Calculated properties

gas-phase dissociation ZnCl(dmae)⁻ → ZnCl + dmae⁻, dmae: 2-dimethylaminoethoxo by ωB97M-V//ωB97X-D3(BJ) (remark: not checked against measurements) -> dissociation energy at 0 K 2.68 eV
hexagonal wurtzite GaN with 4.17% anion-site P doping, Ga48P2N46 supercell, zero stress, monodomain by r2SCAN (remark: not checked against measurements) -> piezoelectric constant e33 0.69 C/m², piezoelectric constant e31 -0.36 C/m², piezoelectric constant e15 -0.25 C/m², piezoelectric constant e31,f of a clamped film -0.53 C/m²